DFT results

* LiAlSnPbO6 in #146: AM05 (remark: doubtful) hole effective mass m_h* harmonically averaged over directions 2.023 m₀